We ran r2SCAN meta-GGA on the (11-20) surface plane of rhombohedral PtAuBi2 (space group R-3m, no. 166) (8.0 Å film) and found that its density of states N(E) averaged over approximately E_F ± 0.2 eV is 0.502 states/eV per atom.
When the point defect Ag(Rh) (site 4 of 5) in trigonal Rh5Co7 (space group P3m1, no. 156) (6.67% Ag) is calculated with DFT (PBEsol), the density of states N(E) averaged over approximately E_F ± 0.4 eV is 1.207 states/eV per atom, the spin polarisation in the vicinity of the Fermi level is -14.54 %, the net spin magnetic moment per cell is 42.34 Bohr magnetons and the highest spin moment of any atom is 1.912 Bohr magnetons.
We ran r2SCAN meta-GGA on monoclinic CrFe5Ni6 (space group C2/m, no. 12) and found that its density of states N(E) averaged over approximately E_F ± 0.4 eV is 0.791 states/eV per atom, its spin polarisation in the vicinity of the Fermi level is -28.29 % and its highest spin moment of any atom is 3.014 Bohr magnetons.
We ran SevenNet-l3i5 (machine-learned potential) on a neutral Si vacancy in Tl2HgSiSe4 (space group I-42m) (32-atom cell, from the pure elements) and found that its energy of formation is 2.92 eV.
When Sr substituting for Y in YMnNi4 (space group F-43m) (1 in 4) is calculated with r2SCAN meta-GGA, the density of states N(E) averaged over approximately E_F ± 0.4 eV is 0.731 states/eV per atom, the spin polarisation in the vicinity of the Fermi level is -54.37 %, the net spin magnetic moment per cell is 23.42 Bohr magnetons and the highest spin moment of any atom is 4.242 Bohr magnetons.
When the neutral point defect V(N) (next to 3 Mg, 2 Ta and 1 Ti) in rhombohedral Mg4Ta3TiN8 (space group R-3m, no. 166) (32-atom cell) is calculated with AM05, the density of states N(E) averaged over approximately E_F ± 0.4 eV is 0.283 states/eV per atom.
When the point defect Sb(Ge) in cubic Ti3Ge (space group Pm-3n, no. 223) (1 in 8) is calculated with HSE06 hybrid DFT, the ΔE_sub is -0.03 eV.
When the (010) surface plane of orthorhombic Ge3O4 (space group Pbam, no. 55) (16.7 Å film) is calculated with r²SCAN+rVV10, the calculated bandgap is 1.91 eV.
When triclinic HgGaAlS3Se (space group P1, no. 1) is calculated with r2SCAN meta-GGA, the unit cell dimension a is 5.626 angstrom, the cell length b is 5.681 angstrom, the cell parameter along the c axis is 6.475 angstrom, the ρ is 4.745 g/cc, the nearest-neighbor distance averaged over all atoms is 2.328 angstrom and the average distance d_avg from Hg to the 4 nearest atoms is 2.597 angstrom.
When the (0001) surface of MnPt2Al4 (space group R-3m) (13.5 Å film) is calculated with r2SCAN meta-GGA, the net magnetic moment μ is 0.48 μ_B/atom.
When the (11-20) surface plane of 4H-Ag (space group P6_3/mmc, no. 194) (7.2 Å film) is calculated with HSE03 (remark: doubtful), the density of states N(E) averaged over approximately E_F ± 0.2 eV is 0.168 states/eV per atom.
When the (110) surface of KAuC2 (space group P4/mmm) (14.9 Å film) is calculated with optB88-vdW (remark: doubtful: it includes the strain energy of another functional's geometry), the surface formation energy is 0.27 J m⁻².